First-principles data

HSE06 on r²SCAN geometries run on amorphous InGaZnO4 quenched at 270 K/ps, O atom (bonded to 2 Ga and 1 Zn at 1.83 to 2.07 Å), no defects, quench #8 (remark: such values missed their lab check; a learned potential made the glass) finished: quadrupole coupling C_Q of ¹⁷O = 3.53 MHz